First-principles data

* ordered Al0.5Ga0.5P in P-4m2, -1.5% uniaxial strain along [110]: GGA-PBEsol (remark: without LO-TO splitting) highest phonon wavenumber at q = 0 (without LO–TO splitting) 436 cm^-1
* Sr3HfF10 in Pmmm: SevenNet-0 (machine-learned potential) (remark: without LO-TO splitting) highest phonon wavenumber at q = 0 (without LO–TO splitting) 525 cm^-1